Calculated properties

crystal	symmetry	case	functional	remark	result
MoSe4W	Cmm2	interstitial molybdenum	r2SCAN+rVV10 with HSE06 band edges	further charges may be stable	transition level above valence band (+2/+1) 0.44 eV; transition level below conduction band (+2/+1) 1.05 eV
C2H6KN4O4P	Fdd2	-	r2SCAN+rVV10	-	rms displacement along one axis at 0 K (K) 0.066 Å; rms displacement along one axis at 0 K (C) 0.058 Å; rms displacement along one axis at 0 K (P) 0.048 Å; rms displacement along one axis at 0 K (O) 0.069 Å; rms displacement along one axis at 0 K (N) 0.068 Å; rms displacement along one axis at 0 K (H) 0.133 Å